Calculated properties

When BiSrCs (P4/nmm, no. 129) is calculated with PET-OMat-S (machine-learned potential), the formation enthalpy is -0.7 eV/atom. We ran PBEsol on AlCdCuO3 (Cm, no. 8) and found that its formation enthalpy is -1.6 eV/atom. When BeK4AsP (R3m, no. 160) is calculated with LDA (remark: doubtful: it includes the strain energy of another functional's geometry), the formation enthalpy is -0.4 eV/atom. We ran HSE06 on Sc2Sr2BaO6 (I4/mmm, no. 139) and found that its formation enthalpy is -3.2 eV/atom. We ran r2SCAN+D3(BJ) on PbBiTe3 (P-31m) and found that its formation enthalpy is -0.1 eV/atom. We ran HSE06 on ZnNa2GeTe4 (I-4, no. 82) and found that its formation enthalpy is -0.6 eV/atom. When CoOsZr2 (R-3m, no. 166) is calculated with HSE06 (remark: not the ground state), the formation enthalpy is -0.6 eV/atom. We ran r²SCAN on Cd6Mg2Sr (Immm, no. 71) and found that its formation enthalpy is -0.1 eV/atom. When Cd5MgS3Te3 (P3m1, no. 156) is calculated with r²SCAN, the formation enthalpy is -0.7 eV/atom. We ran LAK on NbAlHfN3 (P-3m1, no. 164) (P-3m1 order with 33% unlike pairs) (remark: doubtful: it includes the strain energy of another functional's geometry) and found that its formation enthalpy is -1.3 eV/atom. We ran r²SCAN on Mg3Cd4S6Se (R3m, no. 160) and found that its formation enthalpy is -1.1 eV/atom. We ran SevenNet-l3i5 (machine-learned potential) on Cu2ScYO4 (P-3m1, no. 164) and found that its formation enthalpy is -2.3 eV/atom. We ran PBEsol on In5AlP6 (P31m, no. 157) and found that its formation enthalpy is -0.3 eV/atom. When Zn3GeS4 (Pmm2, no. 25) is calculated with r2SCAN+rVV10, the formation enthalpy is -0.7 eV/atom. We ran r²SCAN on Al7Lu3 (Cmmm, no. 65) and found that its formation enthalpy is -0.3 eV/atom. When IrCr3 (Immm, no. 71) is calculated with MACE-MPA-0 (machine-learned potential), the formation enthalpy is 0.0 eV/atom. We ran HSE06 on Mo3Cu (Pm-3n) (remark: doubtful: it includes the strain energy of another functional's geometry) and found that its formation enthalpy is 0.3 eV/atom. When Bi4Sb2Te9 (Cm, no. 8) is calculated with rev-vdW-DF2, the formation enthalpy is -0.2 eV/atom. We ran PBEsol on Ag5Au3 (P2/m) and found that its formation enthalpy is 0.0 eV/atom. When TiOBr (Pmmn) is calculated with r2SCAN+rVV10, the formation enthalpy is -2.5 eV/atom. We ran HSE06 on VFeGa (I4mm) and found that its formation enthalpy is 0.2 eV/atom. We ran GAM on Ga2AlHf6N3 (C2/m, no. 12) (remark: doubtful: it includes the strain energy of another functional's geometry) and found that its formation enthalpy is -0.7 eV/atom. When Zr2RuGe2 (P4/mbm) is calculated with PBEsol, the formation enthalpy is -0.8 eV/atom. When Sc2Ir3PdSi4 (P-4m2) is calculated with vdW-DF3-opt2, the formation enthalpy is -0.9 eV/atom. We ran r²SCAN on Cu3PtTi4 (Pmm2, no. 25) and found that its formation enthalpy is -0.4 eV/atom. When V4SiSe8 (F-43m, no. 216) is calculated with MS-B86bl, the formation enthalpy is -0.7 eV/atom. We ran r²SCAN on TeOBr4 (I4/m) (remark: doubtful: it includes the strain energy of another functional's geometry) and found that its formation enthalpy is -0.4 eV/atom. When GaAgTe2 (I4/mcm, no. 140) is calculated with PET-MAD-S 1.6 (machine-learned potential), the formation enthalpy is -0.1 eV/atom. Measurements on GaAgTe2 (I-42d) find a formation enthalpy of -119.6 kJ/mol (298 K, EMF). When Al2MgSiO6 (R3, no. 146) is calculated with PBEsol, the formation enthalpy is -3.0 eV/atom. When Ba2CdIn7 (P-4m2) is calculated with rVV10 (remark: doubtful: it includes the strain energy of another functional's geometry), the formation enthalpy is -0.4 eV/atom. We ran rev-vdW-DF2 on MoW2NbS8 (Pmm2, no. 25) and found that its formation enthalpy is -1.0 eV/atom. We ran r²SCAN on CoIrLaCa (Amm2, no. 38) (remark: doubtful: it includes the strain energy of another functional's geometry) and found that its formation enthalpy is -0.3 eV/atom.